Computed values

| Formula | Case | Theory | Remark | Result |
|---|---|---|---|---|
| Mn segregated to the coincidence interface between Rh(111) and N-terminated wurtzite AlN(000-1) | solute coverage 1 atom per 0.75 nm², 4:3 coincidence cell, 30° rotation, AlN strained -0.1% and -0.1% | GGA-PBEsol | the same calculation in r2SCAN missed its lab check; an idealized interface, with no sites tried inside the AlN; includes a transfer of charge that parted faces wouldn't have | Rice-Wang ΔW_sep per solute, solute retained on the cleaved AlN surface (< 0 embrittling) -1.39 eV |
| magnesium at the coherent interface between copper (111) and bilayer hexagonal BN | solute coverage 1 atom per 0.66 nm², 1:1 coincidence cell, 0° rotation, BN strained 0.7% and 0.7% | RPBE+D4 | the same calculation in r2SCAN missed its lab check; an idealized interface, with no sites tried inside the BN; its dispersion energy is unsure; its electronic state is unsure; includes a transfer of charge that parted faces wouldn't have | Rice-Wang ΔW_sep per solute, solute retained on the cleaved BN surface (< 0 embrittling) 1.52 eV |
| C-doped Mo(110)/bilayer graphene coincidence interface | solute coverage of one atom per 1.12 nm², surface unit cells matched 16:22, relative rotation 6.2°, -0.1% and -2.6% strain on graphene | r2SCAN+rVV10 | the same calculation in r2SCAN missed its lab check; an idealized interface, with no sites tried inside the graphene; may not be fully relaxed | Rice-Wang work-of-separation change ΔW_sep per segregated atom ending up on the exposed graphene (positive if strengthening) 6.49 eV; change in the ideal work of adhesion per unit area, solute on the graphene fracture surface 0.93 J/m² |
| silicon replacing Hf at the (011) twin boundary in monoclinic HfO2 | charge 0e, solute coverage 1/1.13 nm⁻² | r²SCAN | not checked against measurements; the cut leaves faces that lie above the crystal's plain ones | free-surface minus interface segregation energy per solute atom (Rice-Wang, negative = embrittling), with the most stable site on either fracture surface -0.33 eV; segregation-induced change in ideal work of fracture per unit area, solute at its most stable site on either fracture surface -0.05 J/m²; E(solute at its most stable site on either fracture surface) − E(solute substituted in bulk HfO2) -2.33 eV |